compound  symmetry  case  theory  frequency below which heat is carried (50%) [cm-1]  frequency below which heat is carried (90%) [cm-1]
monoclinic Ba₂Si₃O₈  #14  calculated at 300 K  r2SCAN  49  493